According to PBEsol ΔSCF on r²SCAN+rVV10 geometries, a surface O atom (bonded to H and Hf, and to Zn of the adsorbate; 0.2 Å below the adsorbate-free surface's top heavy atom) beside the adsorbed product of the step O-H* + ZnEt2 → O-ZnEt* + C2H6 on hydroxylated m-HfO2(-111) with 2.3 terminal OH, 2.3 bridging OH and 2.3 H2O per nm² (coverage 0.76 per nm²) (remark: its lab check passed, but had no case like this; the product may have lower forms) has an O 1s core ionization energy (relative to the vacuum level of the surface with no adsorbate, calibrated using one experimental peak) of 536.32 eV and an O 1s binding energy shift relative to the substrate peak of 1.44 eV.